DFT results

SeTe$_2$Zn$_3$ in I$\bar{4}$m2, neutral antisite tellurium on the selenium sublattice, 30-atom simulation cell
functional: r2SCAN+rVV10
calculated width of the largest electronic gap close to E$_F$: 1.710 eV
calculated energy gap between occupied and unoccupied states: 1.710 eV

BiS$_3$Sb, two-dimensional crystal
functional: DFT-HSE06
calculated width of the largest electronic gap close to E$_F$: 1.427 eV
calculated energy gap between occupied and unoccupied states: 1.427 eV

Mg4TeO7 in F-43m
functional: mBJ
calculated width of the largest electronic gap close to E$_F$: 2.883 eV
calculated energy gap between occupied and unoccupied states: 2.883 eV

ordered Mg$_{0.5}$Zn$_{0.5}$O in P4/mmm, neutral oxygen vacancy (next to 2 Mg and 4 Zn), +3% biaxial strain in the (001) plane, 32-atom supercell
functional: HSE06@PBE
calculated width of the largest electronic gap close to E$_F$: 2.528 eV
calculated energy gap between occupied and unoccupied states: 2.528 eV
experimental value: Mg0.5Zn0.5O (alloy): band gap 4.5 eV (film)

Al$_6$CIn$_3$N$_8$ in P1, pair in the middle configuration
functional: r2SCAN+D4
calculated width of the largest electronic gap close to E$_F$: 1.684 eV
calculated energy gap between occupied and unoccupied states: 0.000 eV

TiZrS4 in P3m1, neutral Ti vacancy, 24-atom cell
functional: HSE03
remark: doubtful: the moment doesn't fit the electron count, so bands are partly filled on this k-mesh
calculated width of the largest electronic gap close to E$_F$: 0.243 eV
calculated energy gap between occupied and unoccupied states: 0.000 eV
total magnetization of the cell: 0.500 Bohr magnetons
maximum local spin moment: 0.128 Bohr magnetons

WMoO6 in P4/nmm
functional: DFT-r2SCAN
calculated width of the largest electronic gap close to E$_F$: 0.477 eV
calculated energy gap between occupied and unoccupied states: 0.477 eV

ordered In$_{0.25}$Ga$_{0.5}$Al$_{0.25}$As in P$\bar{4}$m2, germanium substituting for indium, 1 of 4 replaced
functional: PW91
calculated width of the largest electronic gap close to E$_F$: 0.316 eV
calculated energy gap between occupied and unoccupied states: 0.000 eV